First-principles data

Within PBEsol, ZrWN2 [R-3m] is found to have an enthalpy of formation of -1.01 eV/atom.
Within r²SCAN+rVV10, Pb2ZrTiO6 [R3m] (remark: doubtful: it includes the strain energy of another functional's geometry) is found to have an enthalpy of formation of -2.72 eV/atom.
Si3SnC2 [P321] was studied in PBEsol, where its enthalpy of formation equals 0.28 eV/atom.
Within PBE+SOC, LiNa2CuSe2 [P-6m2] (remark: doubtful: it includes the strain energy of another functional's geometry) is found to have an enthalpy of formation of -0.86 eV/atom.